DFT results

formula & space group & system & theory & ΔEf [eV] \\
\hline
Hf2TiSi2 & P4/mbm & neutral Ti vacancy, 30-atom cell, from the pure elements & DFT (PBEsol) & 3.2 \\